DFT results

Task: estimate the PBEsol+U+V (U and V by linear response) result for thortveitite-type Mn2V2O7 (element: Mn).
Answer: largest moment of an atom by PBEsol+U+V 4.19 μB

Q: What does PBEsol+U+V (U and V by linear response) give for tetragonal PdO (space group P4_2/mmc) (element: Pd)?
A: The largest moment of an atom by PBEsol+U+V is 0.00 μB.